Computed values

[GGA-PBEsol] Fe2PtNi5 (space group Pmmm): longest distance from Fe to its first shell of neighbours = 2.573 Å
[GGA-PBE] Sc₄Fe₂InAl (space group Pmmm), +2.4% biaxial strain in the (010) plane: longest distance from Fe to its first shell of neighbours = 2.743 Å, strain normal to the (010) plane = -1.512 %
[DFT-LDA] Fe₂CoNi (space group Pmmm), +1% biaxial strain in the (001) plane: longest distance from Fe to its first shell of neighbours = 2.458 Å, strain normal to the (001) plane = -0.510 %
[GGA-PBE] MnFe2Ni9 (space group Cmmm): longest distance from Fe to its first shell of neighbours = 2.517 Å